Calculated properties

Crystal  Symmetry  Case  Functional  Result
WPO4F  C2/c  -  r²SCAN  lattice constant a 7.046 Å; lattice constant b 7.892 Å; lattice constant c 7.452 Å; density 5.334 g/cm³; mean distance to the nearest neighbour 1.665 Å; β of the conventional cell 116.5 °
CsMg2Pb2As3  Pmmm  -  r²SCAN  formation energy -0.37 eV/atom
AsNS2Cl6  Immm  -  GW (G0W0 from HSE06)  theoretical smallest direct gap 3.902 eV
Si5Ge6C  P3m1  -1.5% uniaxial strain along [0001]  HSE06  theoretical band gap 0.00 eV